{"formula": "Ce1 Cs2 O8 P2", "sg": "#164", "xc": "r²SCAN", "minimum phosphorus–oxygen bond distance d_min [Å]": 1.51, "minimum cerium–oxygen bond distance d_min [Å]": 2.24, "minimum cesium–oxygen bond distance d_min [Å]": 2.96}
{"formula": "Ca1 In1 Pd4", "sg": "#216", "xc": "r²SCAN", "nearest-neighbour Pd–Pd distance [Å]": 2.66, "minimum palladium–indium bond distance d_min [Å]": 3.13, "minimum calcium–palladium bond distance d_min [Å]": 3.14}
{"formula": "As1 Au1 O8 P2", "sg": "#12", "xc": "r²SCAN", "minimum phosphorus–oxygen bond distance d_min [Å]": 1.48, "minimum arsenic–oxygen bond distance d_min [Å]": 1.80, "minimum gold–oxygen bond distance d_min [Å]": 2.01}
{"formula": "C2H3CuN4", "sg": "P21/c", "xc": "r2SCAN+rVV10", "minimum nitrogen–hydrogen bond distance d_min [Å]": 1.01, "minimum carbon–hydrogen bond distance d_min [Å]": 1.08, "minimum carbon–nitrogen bond distance d_min [Å]": 1.32, "minimum copper–nitrogen bond distance d_min [Å]": 1.93}
{"formula": "Ba3IrZn", "sg": "P21/m", "xc": "r2SCAN+rVV10", "minimum iridium–zinc bond distance d_min [Å]": 2.50, "minimum barium–iridium bond distance d_min [Å]": 3.03}
{"formula": "Fr2Mn3S4", "sg": "Ibam", "xc": "r2SCAN+rVV10", "minimum manganese–sulfur bond distance d_min [Å]": 2.39, "minimum francium–sulfur bond distance d_min [Å]": 3.61}
{"formula": "Au5Ga4", "sg": "I4/m", "xc": "r²SCAN", "minimum gold–gallium bond distance d_min [Å]": 2.45}
{"formula": "Ru1 V3 Zr2", "sg": "#166", "xc": "r²SCAN", "minimum vanadium–ruthenium bond distance d_min [Å]": 2.56, "minimum zirconium–vanadium bond distance d_min [Å]": 2.99}
{"formula": "Cr2 Ni1 Rh6", "sg": "#69", "xc": "r²SCAN", "minimum chromium–rhodium bond distance d_min [Å]": 2.56, "minimum nickel–rhodium bond distance d_min [Å]": 2.61}
{"formula": "Zr4IrC2", "sg": "Cmcm", "xc": "r²SCAN", "minimum zirconium–carbon bond distance d_min [Å]": 2.29, "minimum zirconium–iridium bond distance d_min [Å]": 2.62}
{"formula": "Ce1 S3 Tm1", "sg": "#11", "xc": "r²SCAN", "minimum thulium–sulfur bond distance d_min [Å]": 2.60, "minimum cerium–sulfur bond distance d_min [Å]": 2.83}
{"formula": "Al5 Ni2 Zr1", "sg": "#139", "xc": "r²SCAN", "minimum nickel–aluminum bond distance d_min [Å]": 2.40, "minimum zirconium–aluminum bond distance d_min [Å]": 2.83}